According to DFT (r2SCAN), substitutional vanadium on the silicon site in 4H-carborundum (site 2a, first coordination shell 4 × C, average site–C distance 1.88 Å) has an unpaired electron count at charge +1 of 0.0, an unpaired electron count at charge 0 of 1, an unpaired electron count at charge -1 of 2, a m_loc(V), q = 0, PAW-sphere projection of 0.96 μB and a m_loc(V), q = -1, PAW-sphere projection of 1.77 μB. At the r²SCAN+rVV10 level, a surface O atom (bonded to Si, and to Hf of the adsorbate; level with the adsorbate-free surface's top heavy atom; one of 2 alike) beside the adsorbed product of the step O-H* + O-HfCl3* → (O)2HfCl2* + HCl (earlier: HfCl4 binds at O-H and loses Cl as HCl) on OH-terminated α-cristobalite SiO2(101) bearing 4.9 single Si–OH groups per square nanometer (0.61 nm⁻² coverage) (remark: the product may have lower forms) shows a length of the O–Si bond of 1.62 Å and a surface–adsorbate O–Hf bond length of 1.92 Å. According to HSE06 on r²SCAN geometries, an In atom (neighbours O at 2.06, 2.07, 2.23 and 2.26 Å; nearest metal In at 2.89 Å; 2.14 Å from the defect) with the most spin in its sphere at an O vacancy (charge +1; the missing O was bonded to 3 In; nearest metals In at 2.1 Å, In at 2.1 Å, In at 2.5 Å, Zn at 2.9 Å and In at 3.3 Å) in a-InGaZnO (In:Ga:Zn = 4:2:3) (remark: not checked against measurements; a learned potential made the glass; it may ionize in a larger cell; this method's Ga and In couplings were 30 to 70% too small in two measured radicals; the isotropic part lacks core polarization; this form is never the stable one in HSE06) has an isotropic hyperfine constant A_iso of ¹¹⁵In of 2040 MHz, a ¹¹⁵In A-tensor principal value (smallest by absolute value) of 1999 MHz, a principal ¹¹⁵In hyperfine coupling constant of intermediate magnitude of 2004 MHz and a principal value of A(¹¹⁵In) with the largest magnitude of 2119 MHz. At the hybrid DFT (HSE06) level, interstitial H in non-crystalline Ga-Zn oxide of metal ratio Ga:Zn = 2:1 (averaged over 5 sites, each with 1 Ga neighbours) (remark: a learned potential made the glass; probably too shallow; leaves out levels buried in the valence band) shows an occupied H single-particle level referenced to the conduction band edge, charge -1 of -2.72 eV. At the r²SCAN+rVV10 level, SiCl2 adsorbed on the clean Cu(111) surface (molecularly adsorbed at 1.14 per nm²) (remark: a lower site may have been missed; at best metastable, as a reacted form is lower in r2SCAN+rVV10) shows a deformation energy of the substrate of 0.03 eV, an adsorbate preparation energy of 0.00 eV, an E_int between the deformed adsorbate and surface of -2.40 eV, a non-local van der Waals contribution to the adsorption energy of -0.35 eV, a change in zero-point energy upon adsorption of 0.03 eV and a highest harmonic wavenumber of the adsorbate of 525 1/cm. At the optB88-vdW//rev-vdW-DF2 level, CH3CH on Ir(111) (remark: the same calculation in rev-vdW-DF2 missed its lab check) shows a formation energy (reference species: CH4(g), H2(g)) of 1.15 eV. At the r²SCAN + harmonic transition-state theory level, a regular O atom near the interface of Al2O3 on cation-terminated In0.5Ga0.5As(001) (0.6 Å into the amorphous Al2O3 from interface 2, the lower cation-terminated (001) face of In0.5Ga0.5As against Al2O3, total charge +1, reaction: H in a bond of the channel → H on the interface's O) (remark: one path at one site in one model; the bonds that change differ from those named; only H's modes are counted; no tunnelling; not checked against measurements) shows a kf,H/kf,D at 125 °C of 2.3, a kf,H/kf,D at 400 °C of 1.8, a kH/kD for the reverse reaction at 125 °C of 5.6 and a kH/kD for the reverse reaction at 400 °C of 2.9. According to ωB97M-V//ωB97X-D3(BJ), gaseous Mo(iPrCp)⁻ (anion of: (isopropylcyclopentadienyl)molybdenum) has a multiplicity of the electronic ground state of 7.